Computed values

formula; case; functional; remark; enthalpy of reaction at 298 K [eV]
the reaction 3/2 Zn(C2H5)2(g) + RuOF4(g) → Ru(s) + 3/2 ZnF2(g) + 1/2 CF2O(g) + 5/2 C2H6(g) + 1/2 CO(g); -; CCSD(T) with measured sublimation enthalpies; -; -6.87
reaction Ti(C6H6)2(g) + 3/2 [AlCl3]2(g) + 9/2 H2(g) → Al3Ti(s) + 2 C6H6(g) + 9 HCl(g); -; CCSD(T) with measured sublimation enthalpies and rev-vdW-DF2's formation energy of the solid; -; 9.98
reaction Ir(CH2CHCHCH2)Cp(g) + 30/13 H2O(g) → Ir(s) + 10/13 CpH(g) + CH2CHCHCH2(g) + 15/13 CO2(g) + 5/2 H2(g); -; ωB97M-V with measured sublimation enthalpies; this method missed its lab check; 0.58
the reaction 4 MoOCl3(g) + 8 HCOOH(g) → Mo(s) + 3 MoCl4(g) + 8 CO2(g) + 4 H2(g) + 4 H2O(g); -; CCSD(T) with measured sublimation enthalpies; -; -2.02
reaction Rh(acac)(CO)2(g) + 27/2 O3(g) → Rh(s) + 7 CO2(g) + 27/2 O2(g) + 7/2 H2O(g); acac: acetylacetonate; CCSD(T) with measured sublimation enthalpies; -; -50.80
the reaction Co(CH2CHCH2)(CO)3(g) + 4 SiH2I2(g) → CoSi2(s) + 2 SiI4(g) + CH3CHCH2(g) + 3 CO(g) + 7/2 H2(g); -; ωB97M(2) with measured sublimation enthalpies and rev-vdW-DF2's formation energy of the solid; the same calculation in ωB97M-V missed its lab check; 1.59
reaction 2 Ru(C6H6)(chd)(g) + 3 SiH2I2(g) → Ru2Si3(s) + 4 C6H6(g) + 5 H2(g) + 3 I2(g); chd: 1,3-cyclohexadiene; ωB97M-V with measured sublimation enthalpies and rev-vdW-DF2's formation energy of the solid; this method missed its lab check; -1.95
the reaction TaCp(CO)4(g) + 4 SiH2I2(g) → TaSi2(s) + 2 SiI4(g) + 5/2 C2H4(g) + 4 CO(g) + 3/2 H2(g); -; CCSD(T) with measured sublimation enthalpies and rev-vdW-DF2's formation energy of the solid; -; 0.41
the reaction 3/2 [Al(N(CH3)2)3]2(g) + Ni(CH2CHCH2)2(g) + 5/2 H2(g) → NiAl(s) + 2 Al(CH2CHCH2)(N(CH3)2)2(g) + 5 HN(CH3)2(g); -; ωB97M(2) with measured sublimation enthalpies and rev-vdW-DF2's formation energy of the solid; the same calculation in ωB97M-V missed its lab check; 3.87
reaction Nb(CH3)3Cl2(g) + 6 SiH2I2(g) → NbSi2(s) + 3 SiI4(g) + SiCl2(g) + 9/2 H2(g) + 3 CH4(g); -; ωB97M(2) with measured sublimation enthalpies and rev-vdW-DF2's formation energy of the solid; the same calculation in ωB97M-V missed its lab check; -3.76
net reaction WCl₆ → W + 3 Cl₂ (solid W, gas-phase WCl₆ and Cl₂); -; ωB97M(2) with measured sublimation enthalpies; the same calculation in ωB97M-V missed its lab check; 6.26
the reaction Al(N(CH3)2)3(g) + IrF6(g) + 3/2 H2(g) → IrAl(s) + 3 CH3NCH2(g) + 6 HF(g); -; ωB97M-V with measured sublimation enthalpies and rev-vdW-DF2's formation energy of the solid; this method missed its lab check; -5.06